We ran HISS on interstitial hydrogen in amorphous tin zinc oxide (Sn:Zn = 1:2) (site-averaged value) (remark: a learned potential made the glass; leaves out levels buried in the valence band, so may be too shallow; some of its traps are shallow in r2SCAN, and may ionise in a larger cell) and found that its filled Kohn-Sham level of H relative to the conduction band minimum (charge -1) is -2.80 eV.
When interstitial hydrogen in amorphous tin zinc oxide (Sn:Zn = 2:1) (site-averaged value) is calculated with HSE06 (relaxed in HSE06) (remark: a learned potential made the glass; probably too shallow; leaves out levels buried in the valence band, so may be too shallow), the filled Kohn-Sham level of H relative to the conduction band minimum (charge -1) is -1.84 eV.